Crystal  Symmetry  Case  Functional  Result
TiNiCuAl  P4mm  -  DFT-PBEsol  N(E) within ~0.2 eV of EF 0.844 states/eV per atom; mean carrier speed at the Fermi energy 3.460 10⁵ m/s; spin polarisation near the Fermi level 8.08 %; maximum site-projected spin moment 0.220 μ_B
Pd4Se  P-421c  +1% biaxial strain in the (001) plane  DFT-PBE  N(E) within ~0.2 eV of EF 0.485 states/eV per atom
trigonal Hg3SeTe2  P-3m1  on the lattice of Cd3SeTe2  DFT-PBE  N(E) within ~0.2 eV of EF 0.567 states/eV per atom
trigonal FeNiSbBr  P3m1  -  DFT (LDA)  N(E) within ~0.2 eV of EF 1.297 states/eV per atom; mean carrier speed at the Fermi energy 1.823 10⁵ m/s; spin polarisation near the Fermi level -64.37 %; maximum site-projected spin moment 2.034 μ_B
tetragonal RuRhAl  I4mm  -  DFT-PBEsol  N(E) within ~0.2 eV of EF 1.387 states/eV per atom; mean carrier speed at the Fermi energy 2.500 10⁵ m/s
rutile tungsten dioxide  P42/mnm  -  PW91  N(E) within ~0.2 eV of EF 0.269 states/eV per atom
orthorhombic CoNiGe2  Pmn21  -  DFT-PBE  N(E) within ~0.2 eV of EF 0.402 states/eV per atom
fcc tantalum  -  -  rSCAN  N(E) within ~0.2 eV of EF 1.104 states/eV per atom; mean carrier speed at the Fermi energy 5.868 10⁵ m/s